Calculated properties

Calculations on a lone W adatom on the Zr-alloyed Ta(110) surface, with Zr in 25% of top-layer sites with transition-state theory on r²SCAN+rVV10 (remark: not checked against measurements; the slab's magnetism may be an artefact; the added element's arrangement is assumed) yield an adatom hop rate per path along the easy diffusion direction at 25 °C of 1.5e-15 s⁻¹, an adatom hop rate per path along the easy diffusion direction at 100 °C of 4.7e-10 s⁻¹, an adatom hop rate per path along the easy diffusion direction at 250 °C of 0.00085 s⁻¹ and an adatom hop rate per path along the easy diffusion direction at 400 °C of 2.5 s⁻¹.

Calculations on a single Ga atom adsorbed on monolayer 1T-SnS2 with transition-state theory on HSE06//r²SCAN+rVV10 with r²SCAN+rVV10's prefactor (remark: the same calculation in r2SCAN+rVV10 missed its lab check on barriers; the program warned about an electronic state; may depend on the cell and k-mesh) yield an adatom hop rate per path along the easy diffusion direction at 25 °C of 1.4e+10 s⁻¹ and an adatom hop rate per path along the easy diffusion direction at 100 °C of 3.6e+10 s⁻¹.

With transition-state theory on PBEsol with r²SCAN+rVV10's prefactor, we obtain for one adsorbed Fe atom on the bare (100) surface of MgO (remark: the same calculation in r2SCAN+rVV10 missed its lab check on barriers) an adatom hop rate per path along the easy diffusion direction at 25 °C of 2.1 s⁻¹, an adatom hop rate per path along the easy diffusion direction at 100 °C of 540 s⁻¹, an adatom hop rate per path along the easy diffusion direction at 250 °C of 300000 s⁻¹ and an adatom hop rate per path along the easy diffusion direction at 400 °C of 9.7e+06 s⁻¹.

Calculations on an isolated Zr atom on pristine W2N(001) (tetragonal, prototype β-Mo2N) with transition-state theory on RPBE with rev-vdW-DF2's prefactor (remark: the same calculation in r2SCAN+rVV10 missed its lab check on barriers; the surface is metastable, as it has a lower form) yield an adatom hop rate per path along the easy diffusion direction at 25 °C of 0.00020 s⁻¹, an adatom hop rate per path along the easy diffusion direction at 100 °C of 0.33 s⁻¹, an adatom hop rate per path along the easy diffusion direction at 250 °C of 1600 s⁻¹ and an adatom hop rate per path along the easy diffusion direction at 400 °C of 170000 s⁻¹.

Calculations on a single H atom adsorbed on Zn(0001) with transition-state theory on RPBE with r²SCAN+rVV10's prefactor (remark: the same calculation in r2SCAN+rVV10 missed its lab check on barriers; only a scale, as the barrier is under 3 kT) yield an adatom hop rate per path along the easy diffusion direction at 400 °C of 8.6e+11 s⁻¹.

With transition-state theory on PBEsol with r²SCAN+rVV10's prefactor, we obtain for a single Na adatom on one-layer MoSe2 (remark: the same calculation in r2SCAN+rVV10 missed its lab check on barriers; only a scale, as the barrier is under 3 kT) an adatom hop rate per path along the easy diffusion direction at 25 °C of 1.6e+11 s⁻¹, an adatom hop rate per path along the easy diffusion direction at 100 °C of 2.9e+11 s⁻¹, an adatom hop rate per path along the easy diffusion direction at 250 °C of 5.4e+11 s⁻¹ and an adatom hop rate per path along the easy diffusion direction at 400 °C of 7.6e+11 s⁻¹.

Calculations on a single Cu atom adsorbed on monolayer 1T-HfSe2 with transition-state theory on r²SCAN+rVV10 (remark: this method missed its lab check on barriers; may depend on the cell and k-mesh) yield an adatom hop rate per path along the easy diffusion direction at 25 °C of 280 s⁻¹, an adatom hop rate per path along the easy diffusion direction at 100 °C of 30000 s⁻¹, an adatom hop rate per path along the easy diffusion direction at 250 °C of 6e+06 s⁻¹ and an adatom hop rate per path along the easy diffusion direction at 400 °C of 1.1e+08 s⁻¹.

With transition-state theory on PBEsol, we obtain for a single Sb adatom on Pd(111) (remark: the same calculation in r2SCAN+rVV10 missed its lab check on barriers; only a scale, as the barrier is under 3 kT) an adatom hop rate per path along the easy diffusion direction at 400 °C of 2e+11 s⁻¹.